First-principles data

We ran r2SCAN on henmilite B<sub>2</sub>Ca<sub>2</sub>CuH<sub>12</sub>O<sub>12</sub> [P-1, #2] and found that its mean electron effective mass is 8.50 electron masses.
When Ca2Au3 [P4/mbm] is calculated with r2SCAN, the interband ε2 (3 eV) is 5.0 and the interband ε2 (5 eV) is 5.2.
When FO<sub>7</sub>RuTa<sub>2</sub> [Cmmm, #65] is calculated with r2SCAN, the largest spin moment within a sphere is 1.32 μB.
We ran r2SCAN on La<sub>3</sub>CmO<sub>4</sub>Cl<sub>4</sub> [Pmm2, #25] and found that its distance to the next valence band of its spin is 0.00 eV.
When GdMoO<sub>6</sub>Sr<sub>2</sub> [P2<sub>1</sub>/c, #14] is calculated with r2SCAN+U, the electron density of states mass is 3.7 m_e, the effective density of conduction states at 300 K is 1.8e+20 per cm³, the distance to the next conduction band of its spin is 0.00 eV, the hole mass is 6.5 m_e, the hole density of states mass is 9.2 m_e and the effective density of valence states at 300 K is 7e+20 per cm³.
When Ga<sub>5</sub>GeRh<sub>6</sub> [Cmmm, #65] is calculated with r2SCAN, the states at the Fermi level is 0.36 per eV per atom.
When Bi<sub>2</sub>CmO<sub>4</sub>Br [P4/mmm, #123] is calculated with r2SCAN, the nearest neighbours (Bi–O) is 2.24 Å, the nearest neighbours (Cm–O) is 2.45 Å and the nearest neighbours (Bi–Br) is 3.51 Å.
When C<sub>24</sub>H<sub>28</sub>N<sub>2</sub> [P-1, #2] is calculated with r2SCAN + SOC, the valence spin splitting is 0.00 meV, the valence spin splitting coefficient α is 0.00 eV Å, the conduction spin splitting is 0.00 meV and the conduction spin splitting coefficient α is 0.00 eV Å.
We ran r2SCAN on F<sub>6</sub>Fr<sub>2</sub>Ge [P-3m1, #164] and found that its volume is 19 Å³ per atom.
We ran r2SCAN+rVV10 on O<sub>3</sub>PSTl<sub>3</sub> [P6<sub>3</sub>, #173] and found that its field gradient Vzz (Tl) is -17.5 ×10²¹ V/m², its field gradient's asymmetry (Tl) is 0.09, its field gradient Vzz (P) is 2.90 ×10²¹ V/m², its field gradient's asymmetry (P) is 0.00, its field gradient Vzz (O) is 7.26 ×10²¹ V/m² and its field gradient's asymmetry (O) is 0.54.
When MnNbTaW [P4mm, #99] is calculated with r2SCAN, the quadrupole coupling size (Mn) is 16.5 MHz and the highest NQR line (Mn) is 4.95 MHz.
When Cu<sub>2</sub>LaPd [Cmcm, #63] is calculated with r2SCAN, the interband ε2 (3 eV) is 12 and the interband ε2 (5 eV) is 7.3.
We ran HSE06 on C<sub>14</sub>H<sub>8</sub>I<sub>2</sub>N<sub>4</sub> [P2<sub>1</sub>/c, #14] and found that its calculated band gap is 3.1 eV.
When Bi<sub>3</sub>La<sub>10</sub>Sn<sub>3</sub> [P-62m, #189] is calculated with r2SCAN, the magnetisation is 0.13 T and the spin polarisation at Fermi level is -3 %.
We ran r2SCAN on F<sub>5</sub>LiNp [C2/c, #15] and found that its energy above hull is 88 meV/atom, its cohesive energy is 5.18 eV/atom, its density is 4.78 g/cm³ and its formation energy with spin-orbit coupling is -3.700 eV/atom.
When the 121Sb Mössbauer spectrum of La4SbTeS2 [Imma] is calculated with r2SCAN+rVV10, the isomer shift against InSb (Sb) is 1.19 mm/s, the quadrupole coupling (Sb) is 0.50 mm/s, the field gradient Vzz (Sb) is -1.14 ×10²¹ V/m² and the field gradient's asymmetry (Sb) is 0.69.
When barium triselenide [P2<sub>1</sub>2<sub>1</sub>2, #18] is calculated with r2SCAN+rVV10, the electron density of states mass is 0.43 m_e, the effective density of conduction states at 300 K is 7e+18 per cm³, the distance to the next conduction band is 0.35 eV, the hole mass is 0.92 m_e, the hole density of states mass is 3.0 m_e and the effective density of valence states at 300 K is 1.3e+20 per cm³.
When As<sub>2</sub>CuLa<sub>2</sub>O<sub>2</sub>Rh [P-4m2, #115] is calculated with r2SCAN, the nearest neighbours (La–O) is 2.39 Å, the nearest neighbours (Cu–As) is 2.43 Å and the nearest neighbours (Rh–As) is 2.43 Å.
When B<sub>6</sub>Co<sub>21</sub>Sc<sub>2</sub> [Fm-3m, #225] is calculated with r2SCAN, the states at the Fermi level per eV per atom of its element (Sc 3d) is 0.22, the states at the Fermi level per eV per atom of its element (Co 3d) is 1.00 and the states at the Fermi level per eV per atom of its element (B 2p) is 0.22.
We ran r2SCAN on Au4Sb [I4/m] and found that its unscreened plasma energy of free electrons is 5.64 eV, its plasmonic quality −ε1/ε2 at 633 nm is 0.70, its sunlight absorbed by an opaque piece is 28 %, its daylight through a 10 nm film is 19 %, its width of hyperbolic range is 0.00 eV and its mean interband ε2 from 800 to 2500 nm is 58.
We ran r2SCAN+U+rVV10 on chromium(V) fluoride [C2/c, #15] and found that its net magnetic moment is 0.2 μB per atom.
When C<sub>2</sub>MoSc [P6<sub>3</sub>/mmc, #194] is calculated with r2SCAN, the resistivity times mean free path along worst axis is 27.5 ×10⁻¹⁶ Ω m².
When LiCa2ScSe4 [P2/m] is calculated with r2SCAN, the electron density of states mass is 0.90 m_e, the effective density of conduction states at 300 K is 2.2e+19 per cm³, the distance to the next conduction band is 1.14 eV, the hole mass is 0.77 m_e, the hole density of states mass is 1.1 m_e and the effective density of valence states at 300 K is 2.7e+19 per cm³.
When Cs2TmNpSe4 [P2/m] is calculated with r2SCAN+rVV10 (remark: 4f levels left out), the energy above hull is 9 meV/atom, the density is 6.32 g/cm³ and the net moment without 4f moments is 4 μB per formula unit.